{"formula": "silver pyrosulfate", "sg": "P-1, triclinic", "case": "p-type conduction", "xc": "r²SCAN+SOC", "remark": "The holes are so heavy that they may hop rather than move in bands, which the calculation assumes", "Seebeck coefficient at 600 K (doping 1e+18 per cm³) [μV/K]": 807, "Seebeck coefficient at 600 K (doping 1e+19 per cm³) [μV/K]": 608, "Seebeck coefficient at 600 K (doping 1e+20 per cm³) [μV/K]": 410, "Seebeck coefficient at 600 K (doping 1e+21 per cm³) [μV/K]": 212}
{"formula": "Rh3InPbS2", "sg": "R-3m, rhombohedral", "case": "electrons in the conduction band", "xc": "HSE06+SOC", "Seebeck coefficient at 600 K (doping 1e+18 per cm³) [μV/K]": -20, "Seebeck coefficient at 600 K (doping 1e+19 per cm³) [μV/K]": -20, "Seebeck coefficient at 600 K (doping 1e+20 per cm³) [μV/K]": -22, "Seebeck coefficient at 600 K (doping 1e+21 per cm³) [μV/K]": -31}